Computed values

compound	symmetry	method	result
TiI3Br	P21/m	r2SCAN+rVV10	energy above hull 12 meV/atom; cohesive energy 3.11 eV/atom; density 4.08 g/cm³; formation energy with spin-orbit coupling -0.945 eV/atom
In3SnBr5	P212121	r2SCAN+rVV10	mean Bader charge (In) 0.73 e; mean Bader charge (Sn) 1.17 e; mean Bader charge (Br) -0.67 e
HfAg5	C2/m	r2SCAN	field gradient Vzz (Hf) 11.2 ×10²¹ V/m²; field gradient's asymmetry (Hf) 0.85; quadrupole coupling size (Hf) 916 MHz; highest NQR line (Hf) 181 MHz
Ti2Zn5Sn	Pbam	r2SCAN	states at the Fermi level 0.41 per eV per atom
Li2Pt(OH)6	P-3	r2SCAN+rVV10	mean Bader basin volume (Li) 3.0 Å³; mean Bader basin volume (Pt) 12.5 Å³; mean Bader basin volume (O) 13.3 Å³; mean Bader basin volume (H) 1.8 Å³
Mg3TiPt2	Fd-3m	r2SCAN	electrons per atom (filled shells, Ti 3d) 3.0; band centre from the Fermi level (filled shells, Ti 3d) -2.41 eV; electrons per atom (filled shells, Pt 5d) 9.2; band centre from the Fermi level (filled shells, Pt 5d) -3.75 eV
Ni2Te3Se	C2/m	r2SCAN+rVV10	nearest neighbours (Ni–Se) 2.42 Å; nearest neighbours (Ni–Te) 2.55 Å
La3Mg2Au3Sn	Amm2	r2SCAN	reflectance (450 nm) 53 %; reflectance (550 nm) 58 %; reflectance (633 nm) 57 %; reflectance (650 nm) 57 %
Hf4CoPt	I422	r2SCAN	states at Fermi level with spin-orbit coupling 0.77 per eV per atom; cohesive energy with spin-orbit coupling 6.15 eV/atom
Ag13In2	P-1	r2SCAN	plasma frequency 7.02 eV; rms Fermi velocity 11.4 ×10⁵ m/s; resistivity times mean free path 11.9 ×10⁻¹⁶ Ω m²; lowest plasma frequency 6.76 eV; highest plasma frequency 7.39 eV; resistivity times mean free path along best axis 10.7 ×10⁻¹⁶ Ω m²
CrRh4	I4/m	r2SCAN	shear modulus 141 GPa; Young's modulus 353 GPa; Poisson ratio 0.25; density 11.3 g/cm³; hydrostatic bulk modulus 236 GPa; universal anisotropy index 0.39
Rb3Tl3ZnF8	R-3m	r2SCAN	electron mass (in the ab plane) 1.4 m_e; electron mass (along c) 10 m_e